Simulation summary

| compound | symmetry | theory | result |
|---|---|---|---|
| Ti3Pd4Si4 | #71 | r2SCAN | plasma frequency ω_p 1.43 eV; RMS Fermi velocity 2.33 ×10⁵ m/s; ρ_0 × λ 65.5 ×10⁻¹⁶ Ω m²; ħω_p,min 1.24 eV; largest intraband plasma frequency 1.62 eV; product of bulk resistivity and mean free path (ρ_0λ) along the optimal axis 52.7 ×10⁻¹⁶ Ω m² |
| UNi4Sn | F-43m | r2SCAN | plasma frequency ω_p 1.68 eV; RMS Fermi velocity 1.37 ×10⁵ m/s; ρ_0 × λ 27.3 ×10⁻¹⁶ Ω m² |
| Cu8As | I4/mmm | r2SCAN | plasma frequency ω_p 6.19 eV; RMS Fermi velocity 7.59 ×10⁵ m/s; ρ_0 × λ 10.1 ×10⁻¹⁶ Ω m²; ħω_p,min 6.05 eV; largest intraband plasma frequency 6.46 eV; product of bulk resistivity and mean free path (ρ_0λ) along the optimal axis 9.26 ×10⁻¹⁶ Ω m² |
| HfTiZn2 | #123 | r2SCAN | plasma frequency ω_p 4.57 eV; RMS Fermi velocity 5.66 ×10⁵ m/s; ρ_0 × λ 13.6 ×10⁻¹⁶ Ω m²; ħω_p,min 3.60 eV; largest intraband plasma frequency 4.99 eV; product of bulk resistivity and mean free path (ρ_0λ) along the optimal axis 11.2 ×10⁻¹⁶ Ω m² |